DFT results

When La on In's site in wurtzite InN in P63mc (neutral, averaged over directions) is calculated with r2SCAN + T-matrix and Boltzmann transport (remark: this method missed its lab check), the threshold defect concentration (lowering the lattice thermal conductivity at 300 K by 10%) is 9.1e+18 cm⁻³ and the threshold defect concentration (lowering the lattice thermal conductivity at 300 K by 50%) is 1.5e+20 cm⁻³.
We ran r2SCAN + T-matrix and Boltzmann transport on the point defect Cr_Al in AlN (aluminium nitride) (zero charge, 3 unpaired e⁻, directional avg.) (remark: this method missed its lab check; leaves out scattering by the defect's spin or reorientation) and found that its threshold defect concentration (lowering the lattice thermal conductivity at 300 K by 10%) is 3.7e+18 cm⁻³ and its threshold defect concentration (lowering the lattice thermal conductivity at 300 K by 50%) is 6.2e+19 cm⁻³.
When Si on Zn's site in ZnTe in F-43m (neutral, Si relaxed off the site, like an interstitial beside a vacancy) is calculated with PBEsol (partly with r2SCAN force constants) + T-matrix and Boltzmann transport (remark: the same calculation in r2SCAN missed its lab check), the threshold defect concentration (lowering the lattice thermal conductivity at 300 K by 10%) is 6.8e+18 cm⁻³ and the threshold defect concentration (lowering the lattice thermal conductivity at 300 K by 50%) is 8.7e+19 cm⁻³.
We ran r2SCAN + T-matrix and Boltzmann transport on the point defect Fe_i in zinc-blende Ge0.5Si0.5 in No. 216 (ordered approximant, q = +1 defect with 3 unpaired e⁻, free-carrier scattering not included) (remark: this method missed its lab check on dopants that give free carriers; leaves out scattering by the defect's spin or reorientation; rough, as its electronic state depends on the k-points; the real, disordered material conducts heat much less well) and found that its threshold defect concentration (lowering the lattice thermal conductivity at 300 K by 10%) is 3.7e+18 cm⁻³ and its threshold defect concentration (lowering the lattice thermal conductivity at 300 K by 50%) is 6.6e+19 cm⁻³.
We ran r2SCAN + T-matrix and Boltzmann transport on the point defect Be_Ga in ZnInGaO4 (IGZO) in No. 160 (ordered structure, charge state +1, phonon-carrier scattering neglected, directionally averaged) (remark: this method missed its lab check on dopants that give free carriers; the defect's scattering is probably a little low; the real, disordered material conducts heat much less well) and found that its threshold defect concentration (lowering the lattice thermal conductivity at 300 K by 10%) is 2.3e+19 cm⁻³ and its threshold defect concentration (lowering the lattice thermal conductivity at 300 K by 50%) is 5.9e+20 cm⁻³.
We ran HSE06 (partly with r2SCAN force constants) + T-matrix and Boltzmann transport on the point defect Cr_In in InAs (indium monoarsenide) (q = +1, 2S = 2, no scattering by free electrons or holes) (remark: the same calculation in r2SCAN missed its lab check on dopants that give free carriers; the defect's scattering is probably a little low; leaves out scattering by the defect's spin or reorientation) and found that its threshold defect concentration (lowering the lattice thermal conductivity at 300 K by 10%) is 1.3e+19 cm⁻³ and its threshold defect concentration (lowering the lattice thermal conductivity at 300 K by 50%) is 1.9e+20 cm⁻³.
When the point defect Cu_i in C (carbon) in No. 227 (-2 charge state with 1 unpaired e⁻, excluding scattering by free carriers) is calculated with PBEsol (partly with r2SCAN force constants) + T-matrix and Boltzmann transport (remark: the same calculation in r2SCAN missed its lab check on dopants that give free carriers; leaves out scattering by the defect's spin or reorientation; from a small supercell, whose images affect the defect strongly), the threshold defect concentration (lowering the lattice thermal conductivity at 300 K by 10%) is 6.2e+17 cm⁻³ and the threshold defect concentration (lowering the lattice thermal conductivity at 300 K by 50%) is 9.8e+18 cm⁻³.
We ran r2SCAN + T-matrix and Boltzmann transport on P on Si's site in β-Si3N4 in P63/m (charge -3, P relaxed off the site, like an interstitial beside a vacancy, no free-carrier scattering, averaged over directions) (remark: this method missed its lab check on dopants that give free carriers; the defect's scattering is probably a little low; may not be converged in the phonon mesh; this method makes the pure crystal's conductivity far too high; a defect's relative effect may be much too large) and found that its threshold defect concentration (lowering the lattice thermal conductivity at 300 K by 10%) is 3.8e+18 cm⁻³ and its threshold defect concentration (lowering the lattice thermal conductivity at 300 K by 50%) is 5.7e+19 cm⁻³.
We ran HSE06 (partly with r2SCAN force constants) + T-matrix and Boltzmann transport on the point defect Se_O in rutile tin(IV) oxide (neutral, Se relaxed off-center, directionally averaged) (remark: the same calculation in r2SCAN missed its lab check) and found that its threshold defect concentration (lowering the lattice thermal conductivity at 300 K by 10%) is 1.9e+19 cm⁻³ and its threshold defect concentration (lowering the lattice thermal conductivity at 300 K by 50%) is 2.9e+20 cm⁻³.
When Ga on Zn's site in zinc-blende ZnSe in F-43m (charge +1, no free-carrier scattering) is calculated with r2SCAN + T-matrix and Boltzmann transport (remark: this method missed its lab check on dopants that give free carriers; the defect's scattering is probably a little low), the threshold defect concentration (lowering the lattice thermal conductivity at 300 K by 10%) is 1.8e+20 cm⁻³.
We ran HSE06 (partly with r2SCAN force constants) + T-matrix and Boltzmann transport on interstitial Si in beta-Ga2O3 in C2/m (charge +4, no free-carrier scattering, averaged over directions) (remark: the same calculation in r2SCAN missed its lab check on dopants that give free carriers; the defect's scattering is probably a little low; rough, as a distortion around the defect is nearly unstable) and found that its threshold defect concentration (lowering the lattice thermal conductivity at 300 K by 10%) is 5.7e+18 cm⁻³ and its threshold defect concentration (lowering the lattice thermal conductivity at 300 K by 50%) is 1.1e+20 cm⁻³.
We ran HSE06 (partly with r2SCAN force constants) + T-matrix and Boltzmann transport on the point defect Na_i in GaN (gallium mononitride) (defects of charge +1, no scattering by free electrons or holes, mean over crystal directions) (remark: the same calculation in r2SCAN missed its lab check on dopants that give free carriers; the defect's scattering is probably a little low) and found that its threshold defect concentration (lowering the lattice thermal conductivity at 300 K by 10%) is 9.4e+18 cm⁻³ and its threshold defect concentration (lowering the lattice thermal conductivity at 300 K by 50%) is 2.2e+20 cm⁻³.